1. ruthenium aluminide (space group Pm-3m), Mn-Mn pair (Mn on Al's site), CsCl type, 108-site supercell, r = 4.23 Å (lattice-site distance 4.22 Å), 2 common host neighbours, antiferromagnetic configuration: r2SCAN meta-GGA (remark: not checked against measurements) E(parallel) − E(this state) 0.008 eV